## B2 PdIn, Cr substituting for Pd (Cr_Pd), site fraction 1/16
DFT-PBEsol results
DOS within ~0.4 eV of E_F: 0.389 states/eV per atom
spin polarisation in the vicinity of the Fermi level: -6.64 %
maximum site-projected spin moment: 3.436 μB

## ordered Ru₂Si₂.₂₅Ge₀.₇₅ (C2)
DFT-HSE06 results
remark: doubtful: it includes the strain energy of another functional's geometry
alloy formation enthalpy from the P4̄c2 parent compounds Ru₂Ge₃ and Ru₂Si₃: 19.32 meV/atom

## tetragonal indium(II) telluride, Hf substituting for In (Hf_In) (10-fold site), site fraction 1/16
PET-OMAD-S (machine-learned potential) results
remark: doubtful: the cell's symmetry or starting geometry may have kept it from a lower structure
substitutional energy: 0.31 eV

## GeSi₂ (P3̄m1), P substituting for Ge (P_Ge) (next to 4 Ge), site fraction 1/16
DFT-HSE06 results
calculated largest eigenvalue gap in the neighborhood of the Fermi level: 0.545 eV
calculated energy of the lowest unoccupied state relative to the highest occupied state: 0.000 eV

## β-niobium hemicarbide (P3̄1m), Hf substituting for Nb (Hf_Nb), site fraction 1/18
PET-OMat-S (machine-learned potential) results
substitutional energy: -0.35 eV

## sodium carbodiimide (C2/m), (100) face, thickness t = 9.5 Å
DFT-HSE06 results
calculated minimum direct band gap: 3.622 eV

## Y₂V₂O₇ (Fd3̄m), Bi substituting for Y (Bi_Y), site fraction 1/8
DFT-HSE06 results
DOS within ~0.4 eV of E_F: 0.001 states/eV per atom
cell spin magnetic moment: 8 μB
maximum site-projected spin moment: 0.894 μB

## Y₃Sb₂Te, slab cut parallel to the (101̄0) plane, ~11 Å slab cut parallel to the {211} planes of the cubic parent structure
HISS results
electron work function: 4.02 eV

## Ga₆Sn (P4/nbm), (100) face, thickness t = 8.6 Å
DFT-HSE06 results
electron work function: 4.05 eV

## Ca2CdBi2 (Cmc21), In substituting for Cd, 1 in 6
DFT-r2SCAN results
remark: doubtful
substitutional energy: 0.69 eV

## PtPd₃Ge₂Si₂ (P4mm)
DFT-r2SCAN results
volume per atom: 15.0 A^3/atom

## BaSrSbI (R3m)
DFT-PBEsol results
lowest zone-center optical phonon frequency (negative if imaginary): 54.25 cm⁻¹

## PbSnSSe (R3m), (112̄0) face, thickness t = 6.3 Å
DFT-HSE06 results
remark: doubtful: the cells may differ in a second way, such as a distortion that only some of them made, so their differences needn't come from the stated change
calculated minimum direct band gap: 1.093 eV

## Ga₁₂Sn₃Sb₆Te₂S (Fmm2)
MACE-MPA-0+D3(BJ) (machine-learned potential) results
speed of sound (shear waves, polycrystal): 1.867 km s⁻¹
θ_D from elastic constants: 204.6 K

## ordered Zr₀.₅Ti₀.₅AsTe (Imm2), (100) face, thickness t = 3.6 Å
TM results
electron affinity χ: 4.36 eV

## Ir₂Ni (I4/mmm), (110) face, thickness t = 9.5 Å
mBEEF results
electron work function: 5.51 eV

## Au₃AgZn₄ (R3̄m), (112̄0) face, thickness t = 11.0 Å
DFT-r2SCAN results
calculated E_gap: 0.00 eV

## RbCdInCl₆ (P312)
PET-OMAD-S+D3(BJ) (machine-learned potential) results
bulk modulus K: 18 GPa

## LaCu₄In (F4̄3m)
DFT-HSE06 results
ΔE_f: -0.28 eV atom⁻¹

## CsCuZnSe₂ (Cmme), S substituting for Se (S_Se), 12.5% S doping
DFT-HSE06 results
length of lattice vector a: 6.301 Å
unit-cell parameter b: 14.27 Å
c lattice constant: 6.256 Å
⟨d_NN⟩ (dopant site, 3-fold coordination): 2.309 Å
volumetric strain based on volume per atom: -1.204 %

## AgCu₅ (Amm2)
DFT-r2SCAN results
volume per atom: 12.5 A^3/atom

## MgZn₂N₂ (P3̄m1), (101̄1) face, thickness t = 12.8 Å
PBEsol+D3 results
electron affinity χ: 3.29 eV

## Ir₄NiCuGa₂ (P4/mmm), Pt substituting for Ni (Pt_Ni), site fraction 1/4
DFT-PBEsol results
substitutional energy: 0.72 eV

## Zr₃TaSe₈, P substituting for Se (P_Se) (site 4 of 4) in a sheet, 4.17% P doping
DFT-HSE06 results
remark: doubtful: this method may have relaxed the cell to another structure than the given one
DOS within ~0.4 eV of E_F: 0.065 states/eV per atom